r²SCAN gives hydrogen hopping between interstitial positions in hexagonal VSi2 (space group P6222) (at the highest saddle for diffusion along [001], H next to 1 V and 3 Si) a Bader charge of H of -0.77 e and a Bader volume of H of 4.2 Å³.
r²SCAN-D4//ωB97X-D3(BJ) gives gaseous HtBu-amd (name: N,N'-di-tert-butylacetamidine) an adiabatic ionization energy of 7.09 eV.
PBEsol on r²SCAN+rVV10 geometries predicts that SrTiO3 in the perovskite structure with 1 vacant Ti site and 2 vacant O sites for every 8 formula units (lowest arrangement found, stress-free, space group P1, pseudocubic axes a ≤ b ≤ c) (remark: this method missed its lab check) has an optical permittivity along a of 5.40, an optical permittivity along b of 5.38 and an optical permittivity along c of 5.32.
HSE06 gives a substitutional rhodium impurity (Rh_Ge) in diamond-cubic Ge (space group Fd-3m) (net spin 0 μB at charge +1 and 1 μB at charge 0) (remark: the carrier changes its orbital on the way; from an extrapolated curve; such barriers missed their lab check, and real ones can be far lower) a classical capture barrier from the configuration-coordinate curves (electron capture at charge +1) of 0.33 eV and a classical capture barrier from the configuration-coordinate curves (hole capture at charge 0) of 0.04 eV.
transition-state theory on rev-vdW-DF2//r²SCAN+rVV10 (no better than guessing on published processes) predicts that the initial uptake of MoCl5 after the inhibitor 1,2,4-triazole (100 Pa; a full layer wherever it stays) on bare Mo(110) versus amorphous Si3N4 with 4.3 NH2 and 4.3 NH per nm² (precursor at 10 Pa) (remark: this method missed its lab check on sticking probabilities; first steps on ideal surfaces, not a film's selectivity; one patch of a glass that a learned potential made; the slab has a lower form; this approach missed its lab check on selectivity; uptake on Mo(110) may be too high; uptake on Si3N4 may be too high) has a log10 of the uptake rate on Mo(110) over that on Si3N4 (250 °C) of 0.0 and a log10 of the uptake rate on Mo(110) over that on Si3N4 (400 °C) of 0.5.
r²SCAN + SOC predicts that orthorhombic Y2ReC2 (space group Pnma) (r2SCAN structure, axes b < a < c) has a product ρλ of resistivity and mean free path (constant mean free path, along a) of 22.2 ×10⁻¹⁶ Ω m², a product ρλ of resistivity and mean free path (constant mean free path, along b) of 30.5 ×10⁻¹⁶ Ω m², a product ρλ of resistivity and mean free path (constant mean free path, along c) of 36.4 ×10⁻¹⁶ Ω m² and a product ρλ of resistivity and mean free path (constant mean free path, from the conductivity's mean over directions) of 28.5 ×10⁻¹⁶ Ω m².
ωB97M-V//r²SCAN+rVV10 predicts that the reaction N-HfCl2(NH2)* + NH3 → N-HfCl(NH2)2* + HCl (co-reactant's ligand exchange; following N-H* + HfCl4 → N-HfCl3* + HCl and then N-HfCl3* + NH3 → N-HfCl2(NH2)* + HCl; the grafted Hf is bonded to one N and three NH2 of the surface) on β-Si3N4(0001) substrate with reactive-site densities of 6.0 NH2/nm² and 6.0 NH/nm² (1.50 nm² cell) (remark: not checked against measurements) has an adsorption energy before reaction (negative if bound) of -0.48 eV, a reaction energy (from the separated reactants to the separated products) of 1.32 eV, a reaction energy (from the separated reactants to the adsorbed products, before desorption) of -0.41 eV and a desorption energy of the gaseous product of 1.72 eV.
transition-state theory on HSE06-D3(BJ)//r²SCAN+rVV10 predicts that the reaction O-H* + AsH3 → O-AsH2* + H2 on amorphous SiO2 with a methylated surface, used as a model of SiOCH, having 2.8 Si-CH3 and 1.4 OH per square nanometer (1.45 nm² cell, gas at 10 Pa) (remark: r2SCAN+rVV10 missed its lab check on sticking probabilities; one patch of a glass that a learned potential made; the slab may have a lower form) has a Arrhenius activation energy of the reaction from the adsorbed state (250 °C) of 2.67 eV, a log10 of the rate constant of the reaction from the adsorbed state in s⁻¹ (250 °C) of -14.8, a log10 of the reverse rate constant in s⁻¹ (250 °C) of -9.5 and a log10 of the reaction probability per collision (250 °C) of -25.4.
LC-ωPBE-D3(BJ)/SMD//B3LYP-D4 predicts that the breaking of the Si-N bond by F⁻(aq) in silicon nitride modeled as the cluster SiF3-N(SiH3)2 (3 further explicit waters, etchant at 1 mol/L, associative path) (remark: this method missed its lab check; ωB97M-V's Si-N barriers are far below those from measured etch rates) has a Gibbs energy barrier at 25 °C (largest rise from the reactants or any minimum reached first) of 54.9 kJ/mol and a log10 of the Eyring rate per bond in s⁻¹ (25 °C, 1 mol/L of etchant) of 3.2.
transition-state theory on r²SCAN+rVV10 predicts that the reaction Hf(NMe2)4 → C8H23HfN4* + H* (by C-H scission; Hf(NMe2)4 = tetrakis(dimethylamido)hafnium) at a full inhibitor layer of butanoic acid (bound by nPrCOOH → C4H7O2* + ½ H2; 6.3 per nm²), less one molecule per cell, on bare Ru(0001) (1.57 nm² cell, gas at 10 Pa) (remark: not checked against measurements; with estimated vibrations) has a Arrhenius activation energy of the reaction from the adsorbed state (250 °C) of 2.08 eV, a log10 of the prefactor of the reaction from the adsorbed state in s⁻¹ (250 °C) of 8.6, a log10 of the rate constant of the reaction from the adsorbed state in s⁻¹ (250 °C) of -11.4 and a log10 of the reaction probability per collision (250 °C) of -25.7.
r²SCAN+rVV10 predicts that one Cd atom on a suspended graphene membrane with two adjacent carbon atoms missing (remark: this method missed its lab check) has a binding energy (at its deepest site, against the free atom, positive if bound) of 1.40 eV, an energy relative to the free atom (at the transition state for passing through) of 0.64 eV, an energy relative to bulk Cd (at its deepest site) of -0.08 eV, an energy relative to bulk Cd (at the transition state for passing through) of 1.97 eV, an energy relative to an adatom on the pristine sheet (at its deepest site) of -1.23 eV and an energy relative to an adatom on the pristine sheet (at the transition state for passing through) of 0.81 eV.
transition-state theory on rev-vdW-DF2//r²SCAN+rVV10 gives the reaction MoCl5 → MoCl4* + Cl* at a full inhibitor layer of bis(dimethylamino)dimethylsilane (bound by SiMe2(NMe2)2 → SiC6H17N2* + ½ H2; 2.0 per nm²) on Mo(110) (clean surface) (1.54 nm² cell, gas at 10 Pa) (remark: not checked against measurements; from a constrained structure, not a true saddle; other bonds change too; the adsorbed precursor is ionized, so this holds only at about one per cell; the inhibitors move aside, over an unknown barrier; with estimated vibrations) a log10 of the net rate per site in s⁻¹, ignoring competing reactions (250 °C) of 4.1, a log10 of the net rate per site in s⁻¹, ignoring competing reactions (400 °C) of 4.1 and a log10 of the net rate per site in s⁻¹, ignoring competing reactions (550 °C) of 4.0.
transition-state theory on r²SCAN-D4//PBE0-D3(BJ) with Lindemann falloff gives the gas-phase reaction Al(N(CH3)2)Cl2 → AlHCl2 + CH3NCH2 (remark: the same calculation in ωB97M-V missed its lab check on main-group rates; the saddle lies below the separated products) a log10 of the rate constant in s⁻¹ (300 °C, in 100 Pa of N2) of -0.3.
r²SCAN predicts that an In atom (bonded to 6 O; 2.52 Å from the defect) at interstitial H (charge -1; as a hydroxyl; nearest metals Zn at 2.4 Å, In at 2.5 Å, In at 2.6 Å, In at 2.9 Å and In at 3.1 Å) in amorphous In-Ga-Zn oxide (In:Ga:Zn = 5:1:3) (remark: such values missed their lab check, which had only other elements; a learned potential made the glass; it may ionize in a larger cell; metals trap two of the electrons, and in HSE06 such forms are almost never as stable as charge +1; includes a lasting rearrangement of the glass; the sign means little, as η is near 1) has a quadrupole coupling C_Q of ¹¹⁵In of -95 MHz and a field-gradient asymmetry η of 0.97.
rev-vdW-DF2 gives the band of the Si-H stretch of SiH bonded to three Si (2 modes per cell) at the reacting site after the step Si-H* + RuCp2 → Si-Ru(C5H5)* + CpH on H-terminated Si(100)-(2×1) (one H per dimer atom) (1.2 nm² cell) (remark: not checked against measurements; the product may have lower forms) an infrared intensity (per cell, field normal to the surface) of 24 km/mol.
r²SCAN gives the fluorine–fluorine complex (F_O–F_i) in monoclinic ZrO2 (charge 0, on the O site with 3 Zr at 2.05 to 2.16 Å) a Bader charge of Zr (one atom 1.9 Å from the defect's centre) of 2.69 e, a Bader charge of Zr (one atom 2.1 Å from the defect's centre) of 2.69 e, a Bader charge of O (one atom 2.5 Å from the defect's centre) of -1.36 e, a Bader charge of Zr (one atom 2.6 Å from the defect's centre) of 2.66 e, a Bader charge of O (mean over 3 atoms 2.8 Å from the defect's centre) of -1.29 e and a Bader charge of O (one atom 2.9 Å from the defect's centre) of -1.28 e.
HSE06 on r²SCAN geometries gives the perfect 60° dislocation in GaSb (space group F-43m) (Burgers vector 1/2⟨110⟩, line along ⟨110⟩, glide plane (111), core structure: glide set, with a 5/7 ring and a single period, dipole array with cores 21 Å apart) (remark: not checked against measurements) a line energy (core and elastic parts, mean of the Ga and Sb cores) of 0.775 eV/Å.
LAK on r²SCAN geometries gives an O atom (bonded to 2 In and 1 Zn; to 3 In and 1 Zn without the defect; 2.51 Å from the defect) at interstitial H (charge -1; as a hydroxyl; nearest metals In at 2.5 Å, In at 2.6 Å, In at 2.8 Å, In at 2.8 Å and Zn at 3.4 Å) in amorphous oxide with a metal composition of In:Ga:Zn = 10:1:1 (remark: such values missed their lab check; a learned potential made the glass; it may ionize in a larger cell; metals trap two of the electrons, and in HSE06 such forms are almost never as stable as charge +1) a quadrupole coupling C_Q of ¹⁷O of 2.81 MHz.
r²SCAN+rVV10 predicts that the band of the skeletal bend at Ge bonded to two F and four O (mixed with the symmetric Ge-F stretch of F bonded to two Ge; 3 modes per cell) on fluorinated rutile GeO2(110), with 5.6 terminal F and 5.6 bridging F per nm² (1.1 nm² cell) has a share of the named motion in the band of 58 %.
r²SCAN+rVV10 gives one H2 molecule in organosilicate glass (SiCOH) with 25% of its bridges as Si-CH2-Si (Si32C16O48H32 model) (at one cell's lowest site, centred 2.55 Å from the nearest atom of the undisturbed glass, closest contact H to H 2.56 Å, at rest) (remark: the glass is a bond-switching model) a harmonic wavenumber of the guest with the glass held still (highest mode) of 4350 cm-1, a harmonic wavenumber of the guest with the glass held still (2nd highest mode) of 290 cm-1, a harmonic wavenumber of the guest with the glass held still (3rd highest mode) of 240 cm-1, a harmonic wavenumber of the guest with the glass held still (4th highest mode) of 170 cm-1 and a harmonic wavenumber of the guest with the glass held still (5th highest mode) of 140 cm-1.
HISS predicts that O-deficient site (V_O) with 2 H added, close to the a-HfO2/a-In2O3 interface (0.6 Å into the amorphous In2O3 from interface 1) (remark: one site in one model; a lower structure may be missing; the passivant doesn't stay bonded at the defect; includes a wider rearrangement of the stack; not checked against measurements) has a passivation reaction energy (negative if exothermic) exchanging atoms with H2 molecules (Fermi level at mid-gap of amorphous In2O3) of -6.33 eV.
PBEsol + dilute-defect thermodynamics predicts that an aluminum antisite on the copper site (Al_Cu) in monoclinic CuAl (space group C2/m) (the 2a Cu site, cell with β = 125°) (remark: not checked against measurements) has an effective formation energy at low temperature (stoichiometric crystal) of 0.51 eV.
PBE0-D3(BJ)//ωB97X-D3(BJ) predicts that the gas-phase EI fragmentation pathway IrH(CO)2 + e⁻ → Ir(CO)2 + H⁺ + 2e⁻ (remark: not checked against measurements; includes a large, rough spin-orbit shift) has a thermochemical threshold energy at 0 K of 16.40 eV.
TASK on r²SCAN+rVV10 geometries predicts that 2H-phase WS2 (P63/mmc) with 2% Nb-for-W substitution (dopant concentration 3.7×10²⁰ cm⁻³) (bulk layered crystal, periodic array of neutral dopants, at the undoped r2SCAN+rVV10 lattice, no spin-orbit coupling) (remark: not checked against measurements) has an energy of the conduction valley at 0.25 of the way from K to H relative to the band edge (undoped host) of 0.022 eV and a change on doping in the energy of the conduction valley at 0.25 of the way from K to H relative to the band edge of 0.012 eV.
DD-PBE0 on HSE06 geometries gives P on Si's site in HfSiO4 (space group I41/amd) (charge 0, spin 1/2, about C2 symmetry, nucleus: Hf with 8 O at 2.11 to 2.28 Å, 3.72 Å from the atom with the most spin, mean of 2 alike) (remark: this charge is never the stable one) a net spin on the atom (in its Voronoi cell) of 0.004 electrons.
HSE06 on r²SCAN+rVV10 geometries predicts that vacancy-compensated, anion-doped Pca2₁ HfO2 with N on 6.25% of anion sites and 3.12% of O sites empty (stress-free, Hf32O58N4 cell, lowest unconstrained path found for polarization reversal in 32 formula units) (remark: not checked against measurements) has a switching barrier of 29.3 meV per formula unit.
LAK predicts that orthorhombic CoB (space group Pnma) (r2SCAN structure, axes b < c < a) (remark: it has a gap, or nearly one, in some functional, so may be no metal) has a ballistic conductance per area (across the (001) plane) of 0.0530 ×10¹⁵ S/m², a ballistic conductance per area (across the (100) plane) of 0.0578 ×10¹⁵ S/m², a ballistic conductance per area (across the (010) plane) of 0.0563 ×10¹⁵ S/m², a ballistic conductance per area (across the (110) plane) of 0.0560 ×10¹⁵ S/m², a ballistic conductance per area (across the (101) plane) of 0.0566 ×10¹⁵ S/m² and a ballistic conductance per area (across the (011) plane) of 0.0576 ×10¹⁵ S/m².
r²SCAN gives hexagonal ZnO (space group P63mc) (wurtzite structure, in shear on (11-22) along [-1-123], other stresses relaxed) a strain normal to the plane (at 1.4% shear strain) of 0.1 %, a strain normal to the plane (at 3.5% shear strain) of 0.2 %, a strain normal to the plane (at 7% shear strain) of 0.5 %, a strain normal to the plane (at 10.5% shear strain) of 1.0 %, a strain normal to the plane (at 14% shear strain) of 1.6 % and a strain normal to the plane (at 17.5% shear strain) of 2.2 %.
PBEsol on rescaled r²SCAN geometries gives O trapped at a vacancy of Au in AuAl2 (space group Fm-3m) (O next to 3 Al) (remark: not checked against measurements) a binding energy of interstitial O to the vacancy (positive if they attract, without zero-point energy) of 1.92 eV and a binding energy of interstitial O to the vacancy (positive if they attract, with zero-point energy from r2SCAN) of 1.93 eV.
LAK on r²SCAN geometries predicts that a Ga atom (bonded to 4 O; 3.36 Å from the defect) at an O vacancy holding two H (charge +2; as one H on metal and a hydroxyl; the missing O was bonded to 2 Ga and 1 Zn; nearest metals Ga at 1.8 Å, Zn at 2.0 Å, Ga at 2.7 Å, Zn at 3.1 Å and Zn at 3.6 Å) in underdense amorphous InGaZnO4 of density 5.24 g/cm³ (remark: such values missed their lab check; a learned potential made the glass; the sign means little, as η is near 1) has a quadrupole coupling C_Q of ⁷¹Ga of 18.4 MHz.
a mean-field microkinetic model on r²SCAN+rVV10//rev-vdW-DF2 (worse than guessing on published processes) gives thermal ALD of Rh on Rh(111) from RhCp(CO)2, then CH3CH(CH3)OH (doses: 10 Pa for 2 s then 100 Pa for 10 s, with 5 s purges) (remark: this model missed its lab check; the model has no sink for the precursor's carbon, so any that stays limits growth; the slab's lower magnetic state isn't used; no growth of Rh, with solid C favoured; that may be false, as this functional puts deposition too far uphill) a net Rh growth per cycle (100 °C) of 0.00 atoms/nm², a net Rh growth per cycle (200 °C) of 0.00 atoms/nm², a net Rh growth per cycle (300 °C) of 0.00 atoms/nm² and a net Rh growth per cycle (400 °C) of 0.00 atoms/nm².
r²SCAN-D4//PBE0-D3(BJ) gives the gas-phase reaction MoI3 + SiH4 → MoHI2 + SiH3I (remark: not checked against measurements) a reaction enthalpy at 298 K of 89.6 kJ/mol.